Computed values

formula; space group; case; method; δ_IS (Ir, rel. to Ir metal) [mm/s]
LaIrP; P213, cubic; 193Ir Mössbauer parameters; r2SCAN; 0.68
Ni5Ir; Cm, monoclinic; 193Ir Mössbauer parameters; r2SCAN; 1.10